Benchmark for hcp Ni (P63/mmc)

Lattice constant a: experiment: 2.49 Å (α, hcp); 2.5 Å (hexagonal, condensed from nickel vapour) | calculated: r2SCAN meta-GGA 2.443 Å; DFT-LDA 2.419 Å; DFT (PBEsol) 2.445 Å; DFT (PBE) 2.483 Å
Lattice constant c: experiment: 4.048 Å (hcp, 298 K); 4.088 Å (α, hcp, 298 K); 4.09 Å (hexagonal, condensed from nickel vapour) | calculated: DFT (PBEsol) 4.019 Å; r2SCAN meta-GGA 4.076 Å; DFT-LDA 3.975 Å; DFT (PBE) 4.087 Å